Computed values

Ba2Rh3Sn (#166) / DFT-r2SCAN / interband ε_2 at 0.5 eV: 30 / interband ε_2 at 0.75 eV: 27 / interband ε_2 at 1 eV: 22 / interband ε_2 at 1.25 eV: 29 / interband ε_2 at 1.5 eV: 31 / interband ε_2 at 2 eV: 18